First-principles data

Calculations on ruthenium thermal ALD on the Ru(0001) surface by alternating RuOF4 and SiH4 pulses (doses: 10 Pa for 2 s then 100 Pa for 10 s, with 5 s purges) with a mean-field microkinetic model on rev-vdW-DF2 (worse than guessing on published processes) (remark: this model missed its lab check; some by-products' volatility is assumed; no growth of Ru, with solid SiO2 favoured; that may be false, as this functional puts deposition too far uphill; the cycles swing, perhaps falsely, and their mean is taken) yield a net growth per cycle (GPC) of Ru at 400 °C of 0.00 atoms/nm².
Calculations on thermal ALD of RuSi on Ru/Si-terminated CsCl-type RuSi(110) from Ru(acac)2(CO)2, then SiH3Cl (doses: 10 Pa for 2 s then 100 Pa for 10 s, with 5 s purges, acac: acetylacetonate) with a mean-field microkinetic model on r2SCAN+rVV10//rev-vdW-DF2 (worse than guessing on published processes) (remark: this model missed its lab check; the model has no sink for the precursor's carbon, so any that stays limits growth; saturation is unsure, as dense layers rebuild the surface; no growth of RuSi, with solid SiC favoured; that may be false, as this functional puts deposition too far uphill; not yet steady) yield a net growth per cycle (GPC) of Ru at 400 °C of 0.00 atoms/nm² and a net growth per cycle (GPC) of Si at 400 °C of 0.0066 atoms/nm².